DFT results

- Y2Ir2Cu [Immm], -1.5% uniaxial strain along [010]: r2SCAN softest optical mode frequency at q = 0 (negative if unstable) 88.02 cm^-1
- BaSbSi [P-6m2, hexagonal], cell parameters taken from BaGeSi: sX-LDA calculated bandgap energy 0.00 eV